Simulation summary

At the PBEsol level, the Zn(Sn) (q = 0) defect in stannite-type Cu₂S₄SnZn (32 atoms/cell) (remark: doubtful) shows a total magnetic moment per cell of 0.000 Bohr magnetons.

At the HSE03 level, the V(Co) (q = 0) defect (4-fold site) in Al₂Co₃GeO₈ (Imm2) (28 atoms/cell) shows a total magnetic moment per cell of 3 Bohr magnetons and a maximum local spin moment of 2.475 Bohr magnetons.

At the PBEsol level, the In(Ca) defect in CaMgO₂ (R-3m) (site fraction 1/7) (remark: doubtful) shows a total magnetic moment per cell of 0.266 Bohr magnetons and a maximum local spin moment of 0.085 Bohr magnetons.

At the PBEsol level, the Si(Ga) defect in Al₃As₂GaP₂ (Pm) (site fraction 1/4) (remark: doubtful: the cell isn't fully relaxed) shows a total magnetic moment per cell of 0.160 Bohr magnetons and a maximum local spin moment of 0.019 Bohr magnetons.